DFT results

crystal; system; method; remark; interlayer adhesion energy per interface [meV/Å²]
5-layer stack of WS2 in AbA CaC BcB CbC BcB stacking; site order: bottom to top, uppercase = anion; DFT-LDA; "not checked against measurements; the LDA lacks long-range dispersion"; 12.38